Task: estimate the ωB97M-V/SMD//B3LYP-D4 result for the first intermediate in the aqueous cleavage of the Ti-N bond of Ti(OH)3-NHTi(OH)3 (a cluster model of the oxidised surface of a nitride of Ti) by HF2⁻ with NH4⁺ (3 further explicit waters, etchant at 1 mol/L, its parts already together, a path on which the metal first binds the new group; at this point: with the bond whole and a new group other than water on the metal).
Answer: Ti-N Wiberg bond order (bond to the leaving group) 0.51